We ran rVV10 on Y3BiS4Se2 (space group Pm) (remark: doubtful) and found that its hole effective mass (harmonic mean over directions) is 1.536 m₀.
When TiNbGe2Si2 (space group F222) is calculated with PET-MAD-S 1.6 (machine-learned potential), the formation energy is -0.44 eV atom⁻¹.
When Ag3Cu2 (space group Fmmm) is calculated with vdW-DF-cx, the D(E) averaged from about 0.4 eV below to about 0.4 eV above E_F is 0.275 states/eV per atom.
When Ti2GeAsTe2 (space group P-4m2) is calculated with r²SCAN+D3(BJ), the volume is 21.1 Å³ per atom.
We ran PBEsol on CsLiS (space group R-3m) and found that its formation energy is -1.06 eV atom⁻¹.
When Rb2AgRhH6 (space group P-3m1) is calculated with HSE12s, the theoretical bandgap energy is 3.44 eV.
We ran HSE06+D3(BJ) on NbMo3S2Se6 (space group P3m1) and found that its formation energy is -0.86 eV atom⁻¹.
When Ti2Mn2Al3Ga (space group I4mm) is calculated with r²SCAN (remark: doubtful), the formation energy is -0.39 eV atom⁻¹.
When Ta2CrMn2Co (space group C2/m) is calculated with HSE06, the volume is 12.8 Å³ per atom.
We ran MVS on Sn7C (space group Pmm2) (+1.5% uniaxial strain along [001], other dimensions held) and found that its D(E) averaged from about 0.2 eV below to about 0.2 eV above E_F is 0.086 states/eV per atom.
We ran PET-OMAD-S (machine-learned potential) on ordered Mg0.5Zn0.5 (space group Cmcm) and found that its formation energy is -0.09 eV atom⁻¹. Experimentally, MgZn (phase not stated) has a formation enthalpy of -17.6 kJ/mol, or -0.0912 eV/atom.
When InScO3 (space group P63/mmc) is calculated with WC, the volume is 12.9 Å³ per atom.